Calculated properties

At the AK13 level, a neutral Ca vacancy in CaGaI3 in C2/m (30-atom cell) shows a theoretical energy of the lowest unoccupied state relative to the highest occupied state of 1.679 eV. At the r²SCAN level, VNb2Ta4C7 in R3m, no. 160 shows a unit cell dimension a of 3.137 Å and a c of 53.49 Å. At the r²SCAN+rVV10 level, Ge incorporated on the As sublattice (site 1 of 4) in In4CdAs4Se in R3m, no. 160 (sublattice concentration 1/16) (remark: doubtful: the moment doesn't fit the electron count, so bands are partly filled on this k-mesh) shows a net magnetic moment of the simulation cell (spin only) of 0.556 Bohr magnetons and a largest atomic spin magnetic moment of 0.124 Bohr magnetons. According to PBEsol, a (10-10)-oriented surface of Zn3NiZr2 in P63/mmc, no. 194 (8.8 Å slab) has a magnetic moment of 0.17 μB/atom. At the HSE06 level, P incorporated on the O sublattice (5-fold site) in orthorhombic lanthanum scandium oxide (8.33% P doping) shows a unit cell dimension a of 5.967 Å, a lattice constant b of 8.209 Å, a c of 5.803 Å, a mean dopant-site bond length (CN = 2) of 2.464 Å and a relative change in volume per atom of 7.034 %. According to PBEsol, Sb incorporated on the Se sublattice in BiSeO3Cl in P212121, no. 19 (sublattice concentration 1/4) has a substitutional energy of 0.19 eV. According to r²SCAN+SOC, the (010) surface of Sc2GaAlN4 in C2/m (6.1 Å film) has a theoretical band gap of 1.82 eV. At the HISS level, Ta substituting for W (site 5 of 5) in W5MoIr5Cu in Pm (1 in 10) shows a density of states within about 0.4 eV of the Fermi energy of 0.430 states/eV per atom. According to MACE-MPA-0 (machine-learned potential), the (11-20) surface of NaLi4NBr2 in R-3m (9.5 Å film) has a surface energy per unit area of 0.31 J/m2. According to PBEsol, PtRh2 in Pnma, no. 62 has a minimum optical phonon frequency ω_min at the Γ point (imaginary modes negative) of 89.99 cm⁻¹. At the r²SCAN level, AlV4B5 in Amm2, no. 38 shows an average bond length from Al to its 2 closest atoms of 2.349 Å. At the LDA level, GaNiRuMn in F-43m, no. 216 shows a density of states within about 0.4 eV of the Fermi energy of 0.793 states/eV per atom, a spin polarisation near the Fermi level of 37.33 %, a largest atomic spin magnetic moment of 2.987 Bohr magnetons, an E_MCA (positive: easy axis, negative: easy plane) of 0.000 meV per atom, a MAE per unit volume (positive for easy-axis anisotropy) of 0.000 MJ/m³ and an orbital moment m_orb of the most strongly magnetic element of 0.038 Bohr magnetons. At the r²SCAN level, MgTiFe4 in F-43m (remark: doubtful) shows a unit cell dimension a of 6.888 Å. According to r²SCAN, a neutral Co-on-Si antisite in HfCoSi in Pnma (24-atom cell, from the pure elements) has a formation energy of 2.53 eV. According to PBEsol+DMFT, NiSc2As in Amm2, no. 38 has a highest long-lived on-site d-electron moment in the paramagnetic (PM) phase of 0.037 Bohr magnetons, a highest instantaneous on-site magnetic moment of the d electrons of 1.019 Bohr magnetons and a quasiparticle mass enhancement of 1.068. At the r²SCAN level, Mo2As3P in P1, no. 1 shows a density of 7.506 g/cm3, an average distance from each atom to its closest neighbor of 2.400 Å, a unit cell dimension a of 6.037 Å, a lattice constant b of 6.168 Å, a c of 6.168 Å and a mean nearest-neighbour distance of P of 2.315 Å.